r2SCAN meta-GGA gives D022 VPt3 in I4/mmm (-2.4% biaxial strain in the (001) plane) a DOS near EF (about ±0.2 eV) of 0.711 states/eV per atom, a mean carrier speed at the Fermi energy of 4.358 10⁵ m/s, an electron spin polarization in an energy window around EF of 35.04 %, a maximum spin magnetic moment on a single atom of 1.202 Bohr magnetons, a strain energy of 22.48 meV atom⁻¹ and a mean in-plane normal stress in the tension-positive convention of -10.54 GPa. When unstrained VPt3 (phase not stated) is measured, the ordered moment is 1 μB (for V, 1.7 K, atomically ordered).
DFT-LDA gives Fe4Co4PtNi in Amm2 (at 5 GPa) a DOS near EF (about ±0.2 eV) of 1.348 states/eV per atom, an electron spin polarization in an energy window around EF of -3.63 % and a maximum spin magnetic moment on a single atom of 2.519 Bohr magnetons.